Task: estimate the r2SCAN+rVV10 shifted to the HSE06 gap result for sodium hexachloropalladate (R-3).
Answer: refractive index at 589 nm (across c) 2.34 and refractive index at 589 nm (along c) 2.37

Q: What does r2SCAN+rVV10 shifted to the HSE06 gap give for YErO2Br2 (P4mm)?
A: The refractive index at 589 nm (across c) is 2.05 and the refractive index at 589 nm (along c) is 1.95.

Task: estimate the r2SCAN+rVV10 shifted to the HSE06 gap result for C9H10BF4NO2 (P-1).
Answer: refractive index at 589 nm (perpendicular to the bc plane) 1.47, refractive index at 589 nm (at 57° from c) 1.75 and refractive index at 589 nm (at 31° from b) 2.10

Task: estimate the r2SCAN+U shifted to the HSE06 gap result for manganese(III) metaphosphate (Cc).
Answer: refractive index at 589 nm (at 29° from a) 1.58, refractive index at 589 nm (along b) 1.61 and refractive index at 589 nm (at 30° from c) 1.69

Task: estimate the r2SCAN shifted to the HSE06 gap result for Ba3V2O18P4 (P-1).
Answer: refractive index at 589 nm (at 37° from c) 1.87, refractive index at 589 nm (at 50° from b) 1.92 and refractive index at 589 nm (at 29° from a) 1.96

Q: What does r2SCAN+rVV10 shifted to the HSE06 gap give for MoWS4 (P-6m2)?
A: The refractive index at 589 nm (across c) is 4.61 and the refractive index at 589 nm (along c) is 3.07.

Task: estimate the r2SCAN shifted to the HSE06 gap result for Ti2CdMgO6 (R3).
Answer: refractive index at 589 nm (across c) 2.23 and refractive index at 589 nm (along c) 2.07

Q: What does r2SCAN shifted to the HSE06 gap give for CeKCsF6 (P-31c)?
A: The refractive index at 589 nm (across c) is 1.44 and the refractive index at 589 nm (along c) is 1.41.

Q: What does r2SCAN shifted to the HSE06 gap give for NaB3O7H4 (C2/c)?
A: The refractive index at 589 nm (perpendicular to the ab plane) is 1.45, the refractive index at 589 nm (along a) is 1.54 and the refractive index at 589 nm (along b) is 1.54.
When NaB3O7H4 (C2/c) is measured, the refractive index is 1.538 (ameghinite, single crystal, at 589 nm, greatest principal value).

Q: What does r2SCAN+rVV10 shifted to the HSE06 gap give for PdS2 (C2/m)?
A: The refractive index at 589 nm (along b) is 3.71, the refractive index at 589 nm (at 8° from a) is 3.46 and the refractive index at 589 nm (nearly perpendicular to the ab plane) is 5.09.

Q: What does r2SCAN+rVV10 shifted to the HSE06 gap give for AcNaPo2 (R-3m)?
A: The refractive index at 589 nm (across c) is 3.30 and the refractive index at 589 nm (along c) is 3.11.

Task: estimate the r2SCAN+rVV10 shifted to the HSE06 gap result for GeSi2As3 (C2/m).
Answer: refractive index at 589 nm (along b) 3.79, refractive index at 589 nm (at 3° from a) 3.89 and refractive index at 589 nm (nearly perpendicular to the ab plane) 3.90

Task: estimate the r2SCAN+U shifted to the HSE06 gap result for α-VO4Te.
Answer: refractive index at 589 nm (at 31° from a) 2.28, refractive index at 589 nm (along b) 2.32 and refractive index at 589 nm (at 15° from c) 2.42

Q: What does r2SCAN shifted to the HSE06 gap give for CuTbCaSe3 (Cmcm)?
A: The refractive index at 589 nm (along a) is 2.91, the refractive index at 589 nm (along b) is 2.83 and the refractive index at 589 nm (along c) is 2.87.

Q: What does r2SCAN shifted to the HSE06 gap give for HZO (P-4m2)?
A: The refractive index at 589 nm (across c) is 2.20 and the refractive index at 589 nm (along c) is 2.10.

Task: estimate the r2SCAN+rVV10 shifted to the HSE06 gap result for C11H8Br2 (P2_1).
Answer: refractive index at 589 nm (at 28° from a) 1.66, refractive index at 589 nm (along b) 1.99 and refractive index at 589 nm (at 18° from c) 2.50

Task: estimate the r2SCAN+U+rVV10 shifted to the HSE06 gap result for potassium tetrachlorocobaltate(II) (P2_1/m).
Answer: refractive index at 589 nm (along b) 1.64, refractive index at 589 nm (at 53° from a) 1.65 and refractive index at 589 nm (at 34° from c) 1.65

Task: estimate the r2SCAN shifted to the HSE06 gap result for RhPtF6 (C2).
Answer: refractive index at 589 nm (at 34° from a) 2.23, refractive index at 589 nm (along b) 2.30 and refractive index at 589 nm (at 29° from c) 2.82

Task: estimate the r2SCAN+rVV10 shifted to the HSE06 gap result for C10H12N8O4 (C2/c).
Answer: refractive index at 589 nm (along b) 1.71, refractive index at 589 nm (perpendicular to the bc plane) 1.91 and refractive index at 589 nm (along c) 2.07

Q: What does r2SCAN+rVV10 shifted to the HSE06 gap give for C4N4S3 (Pbcn)?
A: The refractive index at 589 nm (along a) is 1.88, the refractive index at 589 nm (along b) is 2.68 and the refractive index at 589 nm (along c) is 2.31.

Task: estimate the r2SCAN+rVV10 shifted to the HSE06 gap result for C14H28N12O10 (P-1).
Answer: refractive index at 589 nm (at 37° from b) 1.48, refractive index at 589 nm (at 37° from c) 1.81 and refractive index at 589 nm (at 53° from a) 1.84

Task: estimate the r2SCAN+rVV10 shifted to the HSE06 gap result for PbBAsS4 (P2_1).
Answer: refractive index at 589 nm (perpendicular to the ab plane) 2.67, refractive index at 589 nm (along a) 2.90 and refractive index at 589 nm (along b) 3.25

Task: estimate the r2SCAN+U shifted to the HSE06 gap result for VCaF4 (I4_1md).
Answer: refractive index at 589 nm (across c) 1.48 and refractive index at 589 nm (along c) 1.51

Q: What does r2SCAN+U shifted to the HSE06 gap give for CoAgO3 (P-1)?
A: The refractive index at 589 nm (at 51° from a) is 3.11, the refractive index at 589 nm (at 12° from b) is 3.97 and the refractive index at 589 nm (at 43° from a) is 4.17.

Task: estimate the r2SCAN+rVV10 shifted to the HSE06 gap result for Th(HPO3)2 (P-3m1).
Answer: refractive index at 589 nm (across c) 1.69 and refractive index at 589 nm (along c) 1.63

Task: estimate the r2SCAN shifted to the HSE06 gap result for barium lanthanum indate (Pca2_1).
Answer: refractive index at 589 nm (along a) 2.05, refractive index at 589 nm (along b) 2.05 and refractive index at 589 nm (along c) 2.03

Task: estimate the r2SCAN shifted to the HSE06 gap result for Mn4GeS8 (F222).
Answer: refractive index at 589 nm (along a) 3.39, refractive index at 589 nm (along b) 3.42 and refractive index at 589 nm (along c) 2.64

Task: estimate the r2SCAN shifted to the HSE06 gap result for β-Cu2P2O7 (C2/m).
Answer: refractive index at 589 nm (at 28° from a) 1.65, refractive index at 589 nm (at 48° from c) 1.83 and refractive index at 589 nm (along b) 1.87

Q: What does r2SCAN shifted to the HSE06 gap + SOC give for ZnGaAlTe4 (I-4)?
A: The refractive index at 589 nm (across c) is 3.23 and the refractive index at 589 nm (along c) is 3.21.

Task: estimate the r2SCAN shifted to the HSE06 gap result for TaZrInO6 (P-31c).
Answer: refractive index at 589 nm (across c) 2.18 and refractive index at 589 nm (along c) 2.03

Q: What does r2SCAN+rVV10 shifted to the HSE06 gap give for Bi2Na3Cs3 (P3m1)?
A: The refractive index at 589 nm (across c) is 2.44 and the refractive index at 589 nm (along c) is 2.17.

Q: What does r2SCAN+rVV10 shifted to the HSE06 gap give for AlN3H9Cl3 (P-1)?
A: The refractive index at 589 nm (at 39° from a) is 1.66, the refractive index at 589 nm (at 42° from c) is 1.66 and the refractive index at 589 nm (at 9° from b) is 1.67.